- gaseous C12H24B3N3 (SMILES C1CCN2B(C1)N1CCCCB1N1CCCCB21), from the crystal, s.g. C2/c, 4 f.u./primitive cell, disorder removed (ordered model): rev-vdW-DF2 permanent dipole moment 0.02 D, average B-N bond distance 1.443 Å, average B-C bond distance 1.589 Å
- hydroxylated α-Al2O3(0001) with a bridging OH density of 15.3 nm⁻², band of the O-H stretch of hydrogen-bonded OH bonded to two Al (the lower in wavenumber of 2 such; one mode per cell) at the reacting site after the step O-H* + Si(nPr)Cl3 → O-Si(nPr)Cl2* + HCl, slab model with a cell area of 1.4 nm²: r²SCAN+rVV10 (remark: such values missed their lab check in r2SCAN+rVV10; the product may have lower forms; rough for a hydrogen-bonded group) Morse-estimated fundamental ν01 3477 cm^-1